Computed values

TlCaPS4 (P21/m) by r2SCAN+rVV10 => 6s orbital population per Tl atom (occupied states) 1.9, Tl 6s-band center vs. VBM (occupied states) -3.61 eV, 6p orbital population per Tl atom (occupied states) 0.9, 3p orbital population per P atom (occupied states) 2.8, 3p orbital population per S atom (occupied states) 4.7, S 3p-band center vs. VBM (occupied states) -2.01 eV
PaNI (#166) by r2SCAN+rVV10 => average Bader charge of Pa 2.24 e, average Bader charge of N -1.66 e, average Bader charge of I -0.58 e
U₂NpO₆ (#164) by r2SCAN+U => energy above the convex hull 11 meV atom⁻¹, D_calc 10.99 g/cc
Li₄U₃TiS₈ (#166) by r2SCAN meta-GGA => N(EF) with SOC 0.23 per eV per atom
Nb₃Rh₃Ir₂ (#47) by r2SCAN meta-GGA => unscreened Drude plasma energy 4.93 eV, lowest of the three principal unscreened plasma energies 4.04 eV, lowest volume plasmon energy Ep 12.62 eV, solar absorptance of an opaque sample 36 %, VLT (10 nm film) 11 %, spectral extent of optical hyperbolicity 0.00 eV
CaThP2 (R-3m) by r2SCAN+rVV10 => nearest-neighbour bond length d(Th–P) 2.90 Å, nearest-neighbour bond length d(Ca–P) 2.98 Å
Rb2LiAuH4 (Fddd) by r2SCAN shifted to the HSE06 gap => long-wavelength refractive index 1.91, ion-clamped dielectric constant 3.64, optical constant n at 589 nm 2.02, static electronic birefringence 0.143, birefringence at 589 nm 0.200, constringence 11
Cu₃S₂ (#8) by r2SCAN meta-GGA => plasma energy ħω_p 3.36 eV, rms band velocity at the Fermi level 3.78 ×10⁵ m/s, resistivity–mean free path product (ρλ) 16.9 ×10⁻¹⁶ Ω m², ωp,min 2.55 eV, max. plasma freq. 4.02 eV, ρλ product along the best axis 12.0 ×10⁻¹⁶ Ω m²